DFT results

CuRu4 [Immm] (-2.4% (001) biaxial strain) was studied in r2SCAN meta-GGA, where its electronic density of states near the Fermi level (within about 0.2 eV) equals 0.945 states/eV per atom, its E(ε) − E(0) equals 29.36 meV atom⁻¹ and its average in-plane normal stress (+ tensile, − compressive) equals -15.06 GPa.
Cu3Se2 [R32] (pressure: 4 GPa) was studied in HISS, where its electronic density of states near the Fermi level (within about 0.2 eV) equals 0.434 states/eV per atom.
Within r2SCAN meta-GGA, Zr5In [Cmmm] (on the lattice of Ti5In) is found to have an electronic density of states near the Fermi level (within about 0.2 eV) of 0.867 states/eV per atom.
Ta6C [P-31m] was studied in HSEsol, where its electronic density of states near the Fermi level (within about 0.2 eV) equals 0.645 states/eV per atom.
IrSr2Ge [R3m] was studied in DFT-LDA, where its electronic density of states near the Fermi level (within about 0.2 eV) equals 0.799 states/eV per atom, its Hill shear modulus equals 9.23 GPa, its VRH Young's modulus equals 25.61 GPa, its c11 equals 94.97 GPa, its c12 equals 52.90 GPa and its c13 equals 16.24 GPa.
Within r2SCAN meta-GGA, FeLaO3 [Imma] (+0.8% (001) biaxial strain) is found to have an electronic density of states near the Fermi level (within about 0.2 eV) of 0.150 states/eV per atom, a spin polarization near the Fermi level of -28.67 %, a highest spin magnetic moment among all atomic sites of 4.048 μB, an E(ε) − E(0) of 1.247 meV atom⁻¹ and an average in-plane normal stress (+ tensile, − compressive) of 2.187 GPa. When unstrained FeLaO3 (Pnma) is measured, the ordered moment is 4.6 μB (for Fe).
FeRuSrP2 [I-4m2] was studied in GGA-PBEsol, where its electronic density of states near the Fermi level (within about 0.2 eV) equals 0.427 states/eV per atom.
Al2PtSc6 [P-62m] was studied in TASK, where its electronic density of states near the Fermi level (within about 0.2 eV) equals 1.055 states/eV per atom.
Within DFT-LDA, Fe2MnSi [Fm-3m] (+1.5% (001) biaxial strain) is found to have an electronic density of states near the Fermi level (within about 0.2 eV) of 0.910 states/eV per atom, a ⟨v_F⟩ of 1.429 10⁵ m/s, a spin polarization near the Fermi level of 93.97 %, a highest spin magnetic moment among all atomic sites of 2.292 μB, an E(ε) − E(0) of 1.312 meV atom⁻¹ and an average in-plane normal stress (+ tensile, − compressive) of 2.698 GPa.
CeSF [P4/nmm] was studied in OFR2 (remark: doubtful: the average over energy may be far from the value at the Fermi level itself, and can even change the other way), where its electronic density of states near the Fermi level (within about 0.2 eV) equals 1.586 states/eV per atom.
Al5Ni3Ti [Imm2] was studied in r2SCAN meta-GGA, where its electronic density of states near the Fermi level (within about 0.2 eV) equals 0.540 states/eV per atom.
Within AM05, SnIn2S [Pmn21] (using the In2SnSe cell parameters) is found to have an electronic density of states near the Fermi level (within about 0.2 eV) of 0.135 states/eV per atom.
Within r2SCAN meta-GGA, CdPt5 [Cmmm] is found to have an electronic density of states near the Fermi level (within about 0.2 eV) of 0.884 states/eV per atom.
Hf3B4 [Immm] (pressure: 5 GPa) was studied in HSEsol, where its electronic density of states near the Fermi level (within about 0.2 eV) equals 0.207 states/eV per atom.
Mo2NbS3Se3 [P3m1] (uniaxial strain ε = +1% along [1-100]) was studied in GFN1-xTB (tight binding) (remark: doubtful: it relaxed to a cell whose proportions differ from the given one's by over 8%), where its electronic density of states near the Fermi level (within about 0.2 eV) equals 0.514 states/eV per atom, its E(ε) − E(0) equals 0.682 meV atom⁻¹ and its uniaxial normal stress (compression negative) equals 1.152 GPa.
Sn4CuMnSc2 [Amm2] was studied in DFT-LDA, where its electronic density of states near the Fermi level (within about 0.2 eV) equals 0.573 states/eV per atom, its spin polarization near the Fermi level equals -0.16 % and its highest spin magnetic moment among all atomic sites equals 2.326 μB.
Within LDA+SOC, AlNi4U [F-43m] is found to have an electronic density of states near the Fermi level (within about 0.2 eV) of 1.286 states/eV per atom.
Hg2Cd2MgTe5 [C2/m] (pressure: 8 GPa) was studied in GGA-PBEsol, where its electronic density of states near the Fermi level (within about 0.2 eV) equals 0.387 states/eV per atom.
Within rSCAN, PdLi8 [I4/mmm] is found to have an electronic density of states near the Fermi level (within about 0.2 eV) of 0.360 states/eV per atom.
Within HSE06 hybrid DFT, TiSi [Cmmm] (uniaxial strain ε = +1% along [001]) is found to have an electronic density of states near the Fermi level (within about 0.2 eV) of 0.388 states/eV per atom, a ⟨v_F⟩ of 5.500 10⁵ m/s, an E(ε) − E(0) of 0.476 meV atom⁻¹ and a uniaxial normal stress (compression negative) of 1.257 GPa.
Nb3Cu [Cmmm] (on the lattice of V3Cu) was studied in AM05, where its electronic density of states near the Fermi level (within about 0.2 eV) equals 0.479 states/eV per atom and its ⟨v_F⟩ equals 6.148 10⁵ m/s.
Within HSE06 hybrid DFT, In5Pd [P4/mmm] (uniaxial strain ε = -0.75% along [110]) is found to have an electronic density of states near the Fermi level (within about 0.2 eV) of 0.348 states/eV per atom.
Within LAK, PdIr2Zr [P4/mmm] is found to have an electronic density of states near the Fermi level (within about 0.2 eV) of 0.658 states/eV per atom and a ⟨v_F⟩ of 4.691 10⁵ m/s.
SnAg2BaSi [I4mm] was studied in DFT-LDA, where its electronic density of states near the Fermi level (within about 0.2 eV) equals 0.368 states/eV per atom.